First-principles data

Task: estimate the the study of a defect (r²SCAN, against HSE06's band edges) result for a Cu$_\text{Be}$ center in zincblende beryllium telluride.
Answer: defect's formation energy in mid-gap, under the growth that favours it -0.13 eV

Q: What does the study of a defect (r²SCAN, against HSE06's band edges) give for a Ge$_\text{P}$ center in Ga$_{4}$HgP$_{4}$Se in R3m?
A: The defect's formation energy in mid-gap, under the growth that favours it is 0.98 eV.

Q: What does the study of a defect (r²SCAN+rVV10, against HSE06's band edges) give for an O$_\text{i}$ center in SnCdAg$_{2}$Se$_{3}$S in Cm?
A: The defect's formation energy in mid-gap, under the growth that favours it is 1.89 eV and the interstitial's formation energy in mid-gap, from its element is -0.43 eV.

Q: What does the study of a defect (r²SCAN, against HSE06's band edges) give for Ti on Ga's site in ZnGaPS in R3m?
A: The defect's formation energy in mid-gap, under the growth that favours it is 1.79 eV.

Task: estimate the the study of a defect (r²SCAN, against HSE06's band edges, with one trapped carrier's self-interaction removed) result for a K$_\text{i}$ center in o-hafnium(IV) oxide in Pca2$_{1}$.
Answer: defect's formation energy in mid-gap, under the growth that favours it 6.48 eV and interstitial's formation energy in mid-gap, from its element 6.48 eV

Task: estimate the the study of a defect (r²SCAN+rVV10, against HSE06's band edges) result for an In$_\text{Ge}$ center in ordered GeSe$_{0.25}$S$_{0.75}$ in P$\bar{1}$.
Answer: defect's formation energy in mid-gap, under the growth that favours it 0.66 eV

Q: What does the study of a defect (r²SCAN+rVV10, against HSE06's band edges) give for a Co$_\text{Al}$ center in Al$_{2}$CaBr$_{8}$ in C2/m?
A: The defect's formation energy in mid-gap, under the growth that favours it is 1.19 eV and the defect's formation energy in mid-gap on its cheapest site, under the growth that favours it is 1.19 eV.

Task: estimate the the study of a defect (r²SCAN, against HSE06's band edges) result for Tl on Mg's site in MgZn3S4 in P-43m.
Answer: defect's formation energy in mid-gap, under the growth that favours it 0.62 eV